Simulation summary

Cu5Pd6Ta, (010) slab, t_film ≈ 12 Å, surface ∥ parent {110}_tet, Au replacing the outermost Cu by HISS → work function 4.88 eV
NiRu2(001) surface [Cmcm, #63], film thickness 6.3 Å by PBEsol → work function 5.23 eV
Fe2Si2U(100) surface [I4/mmm, #139], film thickness 3.9 Å by PBEsol+SOC → work function 4.47 eV
PtPS [P213], (110) surface, 8.2 Å film by MS-B86bl → work function 5.09 eV
P2Ru3Ti(110) surface [Pmc2_1, #26], film thickness 9.8 Å by vdW-DF3-opt2 → work function 4.47 eV
GaNi4Ta(100) surface [C2/m, #12], film thickness 6.4 Å by vdW-DF3-opt1 → work function 4.95 eV
Ge2RuZr2(100) surface [P4/mbm, #127], film thickness 6.4 Å by PBEsol → work function 4.06 eV
FeHfNiSi2(100) surface [I-4m2, #119], film thickness 5.5 Å by HSE06 (remark: doubtful) → work function 4.56 eV